r2SCAN run on AlCuSeS (space group #24) finished: optical dielectric constant calculated with r2SCAN = 6.43
r2SCAN run on Ba4Ge2Te5Se3 (space group #1) finished: bulk modulus B = 26 GPa
r2SCAN+rVV10 run on SnDy5Se4 (space group #87) (remark: 4f moments left out) finished: net magnetization = 0.0 Bohr magnetons per atom
r2SCAN+rVV10 run on hydrohalite (NaCl·2H2O) finished: crystal density = 1.72 g cm⁻³, energy above the lowest-energy combination of other phases = 6 meV atom⁻¹, cohesive energy E_c = 3.52 eV/atom [measured: density 1.654 g/cm³ (hydrohalite, X-ray density)]
r2SCANh run on Ca16Ge15O48N (space group #2) (remark: the magnetic order is undecided) finished: net magnetization = 0.0 Bohr magnetons per atom
r2SCAN with the RPA's correction run on Pd2Zr (space group #139), neutral Pd vacancy finished: RPA-corrected palladium vacancy formation energy = 2.26 eV
r2SCAN run on SnPbBe2P4(1 0 0) (space group #82) finished: surface formation energy = 0.8 J m⁻²
r2SCAN run on In2CaO4 (space group #62) finished: heat of formation = -2.3 eV/atom
r2SCAN run on Hf2BBi (space group #194), C in an interstitial position finished: lattice volume expansion due to a single carbon interstitial = 11.8 Å^3, difference in total cell magnetic moment (with minus without one interstitial C atom) = 0.00 μ_B
r2SCAN+rVV10 run on Pb3GeTe4 (space group #123) finished: net magnetization = 0.0 Bohr magnetons per atom
r2SCAN run on ZrHf2N (space group #65) finished: elongation of the equilibrium crystal habit = 1.01, flatness of the minimum-surface-energy crystal shape = 1.12, largest {hkl} Wulff area fraction = 18 %, ⟨γ⟩_Wulff = 2.191 J m⁻², energy of formation for a particle 5 nanometres in size = -0.740 eV/atom, sphericity of the equilibrium crystal shape = 0.96
HSE06+D3 run on Mo7TaF48 (space group #71) finished: theoretical smallest direct gap = 0.99 eV, crystal density = 2.85 g cm⁻³, energy above the lowest-energy combination of other phases = 60 meV atom⁻¹